{"formula": "(2×1) Si(100) with H on every dimer atom, one each", "case": "etch step (*Si)2(*SiH)SiF + H2O2(g) → (*Si)(*SiH)SiF(OH) + *Si(OH) (H2O2 breaking the Si-Si back bond), 1.18 nm² surface cell", "xc": "r2SCAN+rVV10", "zero-point correction to the adsorption energy before reaction [eV]": 0.05, "zero-point correction to the reaction energy (from the separated reactants to the product) [eV]": 0.07}
{"formula": "α-quartz SiO2(0001) surface with 9.7 geminal OH groups per nm²", "case": "etch step (*O)SiF3 + PF5(g) → *OPF4 + SiF4(g) (PF5 breaking the last Si-O back bond; once the site has reacted with 1 HF), 1.44 nm² surface cell", "xc": "r2SCAN+rVV10", "zero-point correction to the adsorption energy before reaction [eV]": 0.03}